Simulation summary

formula; system; theory; remark; result
SiH2N(C(CH3)(NCH3))(CH3) adsorbed on the Ru(10-15) surface; -; rev-vdW-DF2; some starts fell apart, so it may be short-lived; "q_ads (Bader) -0.28 e; adsorbate-induced work function change, one adsorbate per 1.35 nm² -0.69 eV; highest harmonic vibrational frequency of the adsorbate 3028 cm⁻¹"
CF2C(O)O/Rh(211) adsorption system; -; rev-vdW-DF2; -; "q_ads (Bader) -0.85 e; adsorbate-induced work function change, one adsorbate per 1.07 nm² 0.41 eV; highest harmonic vibrational frequency of the adsorbate 1427 cm⁻¹"
CF adsorbed on the clean, buckled-dimer Ge(100)-p(2×2) surface; coverage 0.78 × 10¹⁴ cm⁻², molecular state; r2SCAN+rVV10; at best metastable, as a reacted form is lower in r2SCAN+rVV10; "adsorbate net charge from Bader analysis -0.83 e; adsorption-induced vacuum level shift 0.09 eV; adsorbate spin magnetic moment from Hirshfeld partitioning (absolute value) 0.00 Bohr magnetons"
NiCp adsorbed on Ni-terminated δ-Ni2Si(100) (axes b < a < c); -; rev-vdW-DF2; -; "q_ads (Bader) -0.31 e; adsorbate-induced work function change, one adsorbate per 1.05 nm² -0.53 eV; highest harmonic vibrational frequency of the adsorbate 3106 cm⁻¹"
CO adsorbate on the clean (111) surface of iridium; coverage 0.98 × 10¹⁴ cm⁻², molecular state; r2SCAN+rVV10; -; "adsorbate net charge from Bader analysis -0.11 e; adsorbate-induced work function change 0.06 eV"
adsorbed CH3C(CH)N on Al/Ni-terminated NiAl(110); -; rev-vdW-DF2; -; "q_ads (Bader) -1.84 e; adsorbate-induced work function change, one adsorbate per 0.94 nm² -0.60 eV; highest harmonic vibrational frequency of the adsorbate 3030 cm⁻¹"
SiH3(NMe2) adsorbed on bare cubic TaN(100), distorted; coverage 0.65 × 10¹⁴ cm⁻², molecular state; r2SCAN+rVV10; "the thin slab distorts; the surface is metastable, as it has a lower form"; "adsorbate net charge from Bader analysis 0.18 e; adsorbate-induced work function change -0.30 eV"
adsorbed Ti(CH3C(CH3)O) on TiN(100) with mixed N/Ti termination; -; rev-vdW-DF2; -; "q_ads (Bader) 0.05 e; adsorbate-induced work function change, one adsorbate per 1.07 nm² 0.19 eV; highest harmonic vibrational frequency of the adsorbate 3010 cm⁻¹"
CH4 adsorbed on Mo(110) with a precoverage of 5.3 CH3 nm⁻²; in-plane cell area 1.12 nm²; rev-vdW-DF2; -; "q_ads (Bader) -0.01 e; change in work function due to adsorption -0.03 eV; highest harmonic vibrational frequency of the adsorbate 3055 cm⁻¹"
adsorbed Cl atom on the bare (100) surface of TiC; adsorbate loading of 0.82 per nm²; r2SCAN+rVV10; -; "adsorbate net charge from Bader analysis -0.65 e; adsorbate-induced work function change 0.77 eV; adsorbate spin magnetic moment from Hirshfeld partitioning (absolute value) 0.00 Bohr magnetons"
atomic N adsorbed on bare Cu(100); coverage 0.99 per nm²; r2SCAN+rVV10; -; "adsorbate net charge from Bader analysis -1.19 e; adsorbate-induced work function change 0.04 eV; adsorbate spin magnetic moment from Hirshfeld partitioning (absolute value) 0.00 Bohr magnetons"
SiHI2 on the silicon-terminated IrSi(011) surface, Miller index referred to axes b < a < c; -; rev-vdW-DF2; some starts fell apart, so it may be short-lived; "q_ads (Bader) 0.37 e; adsorbate-induced work function change, one adsorbate per 1.57 nm² -0.20 eV; highest harmonic vibrational frequency of the adsorbate 1458 cm⁻¹"
hexafluoroacetylacetone (enol) adsorbed on AlN(0001), with NH2 on three in four of the top Al atoms and NH3 on the rest; coverage 1.00 × 10¹⁴ cm⁻², molecular state; r2SCAN+rVV10; "the slab has an unscreened polarization field; at best metastable, as a reacted form is lower in r2SCAN+rVV10"; "adsorbate net charge from Bader analysis -0.07 e; adsorption-induced vacuum level shift 0.27 eV"
SiFI adsorbed on the Si-terminated C54 TiSi2(111) surface; -; rev-vdW-DF2; some starts fell apart, so it may be short-lived; "q_ads (Bader) -0.26 e; adsorbate-induced work function change, one adsorbate per 1.36 nm² 0.20 eV; highest harmonic vibrational frequency of the adsorbate 786 cm⁻¹"
C5Me5H adsorbed on α-cristobalite SiO2(101) with 4.9 single silanols per nm²; coverage 0.61 × 10¹⁴ cm⁻², molecular state; r2SCAN+rVV10; -; "adsorbate net charge from Bader analysis 0.07 e; adsorption-induced vacuum level shift -0.25 eV"
AlCl3 adsorbed on GaN(0001), with three Cl for every four top Ga atoms; coverage 0.95 per nm², intact; r2SCAN+rVV10; the slab has an unscreened polarization field; "adsorbate net charge from Bader analysis 0.01 e; adsorption-induced vacuum level shift 0.87 eV"
SiMe3(NHSiMe3) adsorbed on fluorinated monoclinic HfO2(-111), with 18.3 F per nm²; coverage 0.76 × 10¹⁴ cm⁻², molecular state; r2SCAN+rVV10; "the surface is metastable, as it has a lower form; a bond of the surface opens"; "adsorbate net charge from Bader analysis 0.08 e; adsorption-induced vacuum level shift -0.08 eV"
Ti(OiPr)4 adsorbed on 4H-SiC(0001), with one OH on each top Si atom; coverage 0.56 × 10¹⁴ cm⁻², molecular state; r2SCAN+rVV10; an idealized termination; "adsorbate net charge from Bader analysis 0.06 e; adsorption-induced vacuum level shift -0.80 eV"
EtSH adsorbed on a free sheet of graphene; coverage 0.77 per nm², intact; r2SCAN+rVV10; -; "adsorbate net charge from Bader analysis 0.00 e; adsorbate-induced work function change 0.21 eV"
adsorbed CH3CHNHCH3 on Ni/Si-terminated NiSi(111); -; rev-vdW-DF2; -; "q_ads (Bader) -0.63 e; adsorbate-induced work function change, one adsorbate per 1.16 nm² -1.02 eV; highest harmonic vibrational frequency of the adsorbate 3228 cm⁻¹"
Cr(CO)6 adsorbed on Si0.5Ge0.5(100)-(2×1), with one H on each dimer atom; coverage 0.82 per nm², intact; r2SCAN+rVV10; one random arrangement of the alloy; "adsorbate net charge from Bader analysis -0.05 e; adsorption-induced vacuum level shift 0.01 eV"
aniline adsorbed on bare α-Al2O3(0001); coverage 0.73 × 10¹⁴ cm⁻², molecular state; r2SCAN+rVV10; -; "adsorbate net charge from Bader analysis 0.04 e; adsorption-induced vacuum level shift -0.88 eV"
Zr(NEtMe)4 adsorbed on hydroxylated hexagonal La2O3(0001), with 10.0 OH per nm²; coverage 0.83 × 10¹⁴ cm⁻², molecular state; r2SCAN+rVV10; "one of several forms of this termination; the surface is metastable, as it has a lower form; a bond of the surface opens"; "adsorbate net charge from Bader analysis -0.03 e; adsorption-induced vacuum level shift 0.96 eV"
SiI3 adsorbate on Mo5Si3(110), Si-terminated; -; rev-vdW-DF2; some starts fell apart, so it may be short-lived; "q_ads (Bader) -0.31 e; adsorbate-induced work function change, one adsorbate per 1.01 nm² 0.07 eV; highest harmonic vibrational frequency of the adsorbate 347 cm⁻¹"